DFT results

r2SCAN with spin–orbit coupling predicts that K2AuTlO (P21/m) has a valence spin splitting of 0.00 meV, a valence spin splitting coefficient α of 0.00 eV Å, a conduction spin splitting of 0.00 meV and a conduction spin splitting coefficient α of 0.00 eV Å.
r2SCAN with spin–orbit coupling predicts that CsV(PO4)2 (C2/m) has a valence spin splitting of 0.00 meV, a valence spin splitting coefficient α of 0.00 eV Å, a conduction spin splitting of 0.00 meV and a conduction spin splitting coefficient α of 0.00 eV Å.
r2SCAN with spin–orbit coupling gives BaZnPF (P4/nmm) a valence spin splitting of 0.00 meV, a valence spin splitting coefficient α of 0.00 eV Å, a conduction spin splitting of 0.00 meV and a conduction spin splitting coefficient α of 0.00 eV Å.
r2SCAN with spin–orbit coupling gives ABBF (R3) a valence spin splitting of 13 meV and a conduction spin splitting of 0.00 meV.